Within RPBE, H diffusion along the Σ5 (210)[001] symmetric tilt grain boundary in bcc Mo (remark: the same calculation in r2SCAN missed its lab check) is found to have an excess energy of H on a substitutional site over the most favorable H configuration there of 0.52 eV and an energy penalty for interstitial occupancy by H relative to its most stable state there of 0.00 eV.